[PET-OMat-S (machine-learned potential)] ZnCdIn2Ga2Se4Te4 (C2): S-wave velocity of the polycrystalline material = 1.742 km/s, Debye temperature derived from elastic moduli = 182.7 K
[PBEsol] Ir₃Sn₄, (101̄1) surface slab, about 7 Å thick, with lead in place of the outermost tin: mean nearest-neighbour distance = 2.664 Å, thickness excluding van der Waals radii = 5.746 Å, shortest interatomic distance between a substituted site and the remainder of the film = 2.715 Å